| Formula | Symmetry | System | measured | Theory | Remark | Result |
|---|---|---|---|---|---|---|
| ordered W0.5Mo0.5SSe | P3m1 | neutral W vacancy (next to 6 Se), 36-atom cell | - | PBE+D3(BJ) | doubtful | total spin moment per cell 0.184 Bohr magnetons; largest atomic spin magnetic moment 0.015 Bohr magnetons |
| I2SSb2Se | Pmc2_1 | - | - | PET-MAD-S 1.6+D3(BJ) (machine-learned potential) | - | volume per atom 31 A^3/atom |
| B1 scandium(III) nitride | - | - | Debye temperature 721 K | PBEsol | - | isotropic Poisson ratio (VRH) 0.191; aggregate compressional wave velocity V_P 9.982 km s⁻¹; transverse acoustic velocity v_T in polycrystalline form 6.167 km s⁻¹; elastic Debye temperature θ_D 905.7 K |
| IrPd2PtSi4 | Pm | neutral Pd vacancy (next to 2 Pd, 2 Pt and 6 Si), 32-atom cell | - | r²SCAN+rVV10 | - | density of states N(E) averaged over approximately E_F ± 0.4 eV 0.221 states/eV per atom |
| ordered Ba1.5Sr0.5H3NSe6 | P-6 | - | - | PET-OMat-S+D3(BJ) (machine-learned potential) | - | E_f -0.5 eV atom⁻¹ |
| ordered TiGe0.5Si1.5 | C2 | Hf on the Ti site (next to 3 Ge and 7 Si), 1 in 12 | - | optB88-vdW | - | density of states N(E) averaged over approximately E_F ± 0.4 eV 0.360 states/eV per atom |
| TaMoS2Se2 | P3m1 | Bi substituting for Se (next to 3 Mo), 1 in 8 | - | LDA | - | density of states N(E) averaged over approximately E_F ± 0.4 eV 0.493 states/eV per atom |
| ordered In3Te3.5Se0.5 | C2/m | close pair | - | r²SCAN+D3(BJ) | - | density of states N(E) averaged over approximately E_F ± 0.4 eV 0.219 states/eV per atom; E(pair) − E(isolated defects) -0.015 eV |
| Ta2NbCN2 | Amm2 | (010) surface, 4.6 Å film | - | LDA | - | specific surface energy 3.9 J/m^2 |
| cubic Laves phase HfZn2 | - | neutral Hf vacancy, 24-atom cell, Zn-rich | - | MACE-MPA-0 (machine-learned potential) | - | defect formation enthalpy ΔH_f 1.2 eV |
| ordered MgGe0.5Si0.5N2 | Pc | C on the N site (site 2 of 4), 1 in 16 | - | revTPSS | - | total spin moment per cell 1 Bohr magnetons; largest atomic spin magnetic moment 0.332 Bohr magnetons |
| WC-type niobium(III) nitride | - | - | - | rev-vdW-DF2 | - | density of states N(E) averaged over approximately E_F ± 0.2 eV 0.123 states/eV per atom |